| Formula | Symmetry | Case | Functional | Remark | Formation energy from the elements [eV/atom] |
|---|---|---|---|---|---|
| monoclinic Cd3PbS4 | Cm | - | DFT-PBEsol | - | -0.5 |
| trigonal Al3Co4Ti2 | P-3m1 | - | DFT-PBEsol | - | -0.5 |
| orthorhombic Al5NiWTa | Pmm2 | - | MACE-MPA-0 (machine-learned potential) | - | -0.3 |
| triclinic CdZnZr4S | P-1 | - | DFT-PBEsol | - | -0.6 |
| tetragonal SnAu3 | I4/mmm | - | r²SCAN+rVV10 | - | 0.0 |
| tetragonal NiAg9Ta2 | I4/mmm | I4/mmm ordering, 67% unlike pairs | r²SCAN+rVV10 | doubtful: it includes the strain energy of another functional's geometry | 0.5 |
| monoclinic SnPb2ZnS4 | C2/m | - | DFT-PBEsol | - | -0.5 |
| trigonal Mg3HgS3Te | P3m1 | - | DFT-PBEsol | - | -0.9 |
| orthorhombic Pt3Nb2 | Immm | - | RPA@r²SCAN | - | -0.7 |
| TaW3Co8 | P-4m2 | - | DFT-PBEsol | - | -0.1 |
| rhombohedral AlYB2O6 | R-3 | - | DFT-PBEsol | - | -3.0 |
| Cd2GeO4 | I4/mmm | - | BEEF-vdW | - | -1.2 |